DFT results

[r²SCAN] Sr2AuZn4Sn3 in C222, Co substituting for Zn (site 2 of 3), 1 in 12: energy of substitution = 0.6 eV
[HSE06] Zr3MoHf2Ta2C4N4 in C2/m (remark: doubtful: it includes the strain energy of another functional's geometry): ΔE_f = -1.2 eV per atom
[r²SCAN] SrRuO3 in C2221, Pb substituting for Sr (10-fold site), 1 in 8: energy of substitution = 4.5 eV
[HSEsol] Ti₂MoGe₂Si₄, (001)-oriented film, about 13 Å thick (on the ordered crystal's own axes), with Sn for the outermost Si: computed bandgap energy = 0.0 eV
[vdW-DF] Ni₃GeSi in P6̄m2, (112̄0) surface plane, 5.7 Å film: average DOS within approximately ±0.2 eV of the Fermi level = 0.566 states/eV per atom
[HSE06] Sc₄Ir₃ in R3̄m: computed bandgap energy = 0.0 eV
[HSEsol] RuCo₃ in P3̄m1: net magnetization = 1.5 μB/atom
[HSE06] Ga2SnBi2 in I4/mmm: average DOS within approximately ±0.2 eV of the Fermi level = 0.387 states/eV per atom
[PBEsol] TiMoN2 in P-3m1, (10-10) surface, 7.4 Å film: electron work function = 4.3 eV
[r²SCAN] antifluorite Li₆CoO₄, substitutional manganese impurity at the lithium site (site 2 of 2), 4.17% Mn: cell spin magnetic moment = 16 μB, highest spin moment of any atom = 3.595 μB
[HSE06] Mg₂Rh₃Ge₂ in R3̄m, (101̄1) surface plane, 10.9 Å film (remark: doubtful: it includes the strain energy of another functional's geometry): γ_surf = 1.7 J/m^2
[r²SCAN] Au6Sn2BiSb3 in Amm2: average DOS within approximately ±0.4 eV of the Fermi level = 0.392 states/eV per atom, Hill-averaged shear modulus G_H = 20.48 GPa, VRH-averaged elastic modulus E = 56.69 GPa, energy of mixing ΔE_mix (reference states: Au₃SnSb₂ and Au₃SnBi₂, both in space group I4/mmm) = 2.209 meV/atom, ν_VRH = 0.384, longitudinal wave velocity of the polycrystalline aggregate = 3.052 km/s
[GFN1-xTB (tight binding)] Ti₄O₅ in I4/m, substitutional selenium impurity at the oxygen site (5-fold site), 1 in 20: average DOS within approximately ±0.4 eV of the Fermi level = 2.061 states/eV per atom
[MACE-MPA-0 (machine-learned potential)] Ga₄NP₂Sb in Pmm2, neutral gallium vacancy (next to 2 N), 32-atom cell, from the pure elements: energy of formation = 0.6 eV
[PET-OMat-S (machine-learned potential)] Ta₂Nb₃Fe in Cm: bulk modulus B = 188 GPa
[vdW-DF-C09] Cr₂PdTe₆ in P3̄1m, free-standing 2D crystal, 2 layers: electron work function = 5.0 eV
[HSEsol] GaAs in P4₂/mnm, (100) surface plane, 6.9 Å film: computed direct gap E_g,dir = 1.666 eV [experiment: bulk GaAs (cubic, F-43m): band gap 1.35 eV]
[HSE06] Na₂TlBiI₆ in R3, neutral sodium vacancy (site 2 of 2), 30-atom cell: computed largest E_g near the Fermi energy = 2.309 eV, computed energy of the lowest unoccupied state relative to the highest occupied state = 0.000 eV
[PBEsol] Ba₂P in Cmce, substitutional strontium impurity at the barium site, 1 in 16: a-axis lattice constant = 4.559 Å, cell parameter along the b axis = 7.836 Å, length of lattice vector c = 15.91 Å, ⟨d_NN⟩ (dopant site, 3-fold coordination) = 3.025 Å, per-atom volume change ΔV/V_0 = -1.106 %
[PET-OMat-S (machine-learned potential)] wolframite-type ScTaO₄ in P2/c, substitutional gold impurity at the scandium site, 1 in 4: energy of substitution = 10.5 eV
[PBEsol] RuCo₂Al₃ in P4/mmm, (110) surface plane, 8.2 Å film: electron work function = 4.9 eV
[r²SCAN] Ca₃Mg₇Zn₂ in R3̄m, substitutional gold impurity at the zinc site, 1 in 8: a-axis lattice constant = 6.116 Å, length of lattice vector c = 28.22 Å, ⟨d_NN⟩ (dopant site, 6-fold coordination) = 2.752 Å, per-atom volume change ΔV/V_0 = 0.018 %
[HSE12] RbCaCO3F in P-6m2, (11-20) surface, 12.8 Å film: E_vac − E_VBM = 7.0 eV
[HSEsol] ZrRh₂ in Pnma, (100) surface plane, 11.1 Å film: electron work function = 3.9 eV